bare β-Ga2O3(010), surface Ga atom (bonded to 3 O, and to O of the adsorbate; 0.4 Å below the adsorbate-free surface's top heavy atom) beside intact adsorbed HCOOH, coverage 0.73 per nm² | r2SCAN on r2SCAN+rVV10 geometries (remark: the surface is metastable, as it has a lower form; at best metastable, as a reacted form is lower; a bond of the surface opens) | Bader charge of Ga (ground state) 1.88 e | Bader charge of Ga (with the core hole, counting its charge) 2.25 e